DFT results

Crystal	Space group	Functional	Nearest neighbours (B–B) [Å]	Nearest neighbours (Ta–B) [Å]	Nearest neighbours (Ti–B) [Å]
TiTaB4	Immm	DFT (r2SCAN)	1.77	2.39	2.39